Computed values

According to r2SCAN, CrTi₂NbN₄ (space group R3m) has a volume of 9.7 Å3/atom.
At the PBEsol level, MgCo₂AsP (space group Fmm2) (ordered variant in I4mm) shows a volume of 13.5 Å3/atom.
At the LDA level, HfSi₃C₄ (space group Amm2) (ordered variant in Pm) shows a volume of 11.4 Å3/atom.
At the PBEsol level, MgGaAlSe₂TeS (space group P1) shows a volume of 25.8 Å3/atom.
At the PET-OMat-S (machine-learned potential) level, Eu3SnZnTe5 (space group R3m) (at 0.5 GPa) shows a volume of 32.3 Å3/atom.
According to PBEsol, MnFe6Ge (space group P-6m2) (+1.2% uniaxial strain along [11-20]) (remark: doubtful) has a volume of 10.8 Å3/atom.
According to PBEsol, Li2Ni3As (space group R-3m) has a volume of 12.5 Å3/atom.
At the PET-OMAD-S (machine-learned potential) level, NaLiNb₂S₄ (space group P3̄m1) shows a volume of 16.4 Å3/atom.
According to PET-OMAD-S (machine-learned potential), Ag₂HgSnSTe₃ (space group Cc) has a volume of 30.4 Å3/atom.
According to HSE06, Ga₂Al₃AsSb₄ (space group Cm) (uniaxial strain ε = +2% along [010]) has a volume of 28.2 Å3/atom.
At the r2SCAN+D3(BJ) level, ZrMoS₂Te₂ (space group P3m1) shows a volume of 23.8 Å3/atom.
According to mBEEF, RbNaPo (space group P4/nmm) has a volume of 40.1 Å3/atom.
According to r2SCAN, MgIrSn₂ (space group Cmcm) (uniaxial strain ε = -1.5% along [001]) has a volume of 20.3 Å3/atom.
According to MACE-MPA-0 (machine-learned potential), Ca₂NbO₄ (space group I4/mmm) has a volume of 14.0 Å3/atom.
According to r2SCAN, Ni₆Pd₂Sn₃Sb (space group Pmm2) (uniaxial strain ε = +1% along [001]) has a volume of 16.1 Å3/atom.
At the PBEsol level, CaPb₂S₃ (space group I4/mmm) shows a volume of 24.7 Å3/atom.